{"formula": "MFM capacitor at 0 V (ferroelectric: tetragonal P4mm PbTiO₃ (001), both electrodes: Fe (001))", "case": "17 cation planes thick, ending in PbO, bcc Fe strained to fit the film, abrupt single-domain model, at the interface that the polarization points away from", "xc": "r2SCAN+rVV10", "remark": "not checked against measurements", "distance from the film's outermost cations to the electrode's first plane [Å]": 2.48, "buckling of the electrode's first plane [Å]": 0.44, "Bader charge of the nearer half of the electrode [e/nm²]": 2.65, "mean magnetic moment in the electrode's first plane [μB]": 2.97, "mean Bader charge of the film's outermost O [e]": -1.23, "greatest height of the film's O beyond its outermost cations [Å]": 0.43}
{"formula": "short-circuited metal/insulator/metal stack of monoclinic P21/c ZrO₂(001) with O-terminated IrO₂(100) contacts on both sides", "case": "8 cation planes thick, clamped to the polar phase's lattice, twofold axis a along the polar phase's long axis, rutile IrO2 strained to fit the film, single domain, at the narrower of its two interfaces", "xc": "r2SCAN+rVV10", "remark": "not checked against measurements; an electrode reconstructed; the film reconstructed here", "distance from the film's outermost cations to the electrode's first plane [Å]": 1.74, "buckling of the electrode's first plane [Å]": 0.79, "Bader charge of the nearer half of the electrode [e/nm²]": -1.26, "mean Bader charge of the film's outermost O [e]": -1.16, "greatest height of the film's O beyond its outermost cations [Å]": 1.49}
{"formula": "short-circuited TiN(111)/Pca2_1-HfO₂(001)/TiN(111) heterostructure with each electrode terminated by its Ti plane", "case": "8 cation planes thick, rock-salt TiN strained to fit the film, abrupt single-domain model, polarization counted from cubic fluorite, with 1 O added for each outermost cation at its top interface, polarized away from the top interface, at the interface that the polarization points away from", "xc": "r2SCAN+rVV10", "remark": "not checked against measurements", "distance from the film's outermost cations to the electrode's first plane [Å]": 2.84, "buckling of the electrode's first plane [Å]": 0.39, "Bader charge of the nearer half of the electrode [e/nm²]": 12.12, "mean Bader charge of the film's outermost O [e]": -1.31, "greatest height of the film's O beyond its outermost cations [Å]": 1.81}
{"formula": "a shorted capacitor of polar (Pca21) ZrO2 (001) between Zr-ended ZrB2(0001) electrodes", "case": "8 cation planes thick, AlB2-type ZrB2 strained to fit the film, abrupt single-domain model, polarization counted from cubic fluorite, at the interface that the polarization points away from", "xc": "r2SCAN+rVV10", "remark": "not checked against measurements; the film became distorted at an interface", "distance from the film's outermost cations to the electrode's first plane [Å]": 2.98, "buckling of the electrode's first plane [Å]": 0.14, "Bader charge of the nearer half of the electrode [e/nm²]": 5.92, "mean Bader charge of the film's outermost O [e]": -1.41, "greatest height of the film's O beyond its outermost cations [Å]": 1.66}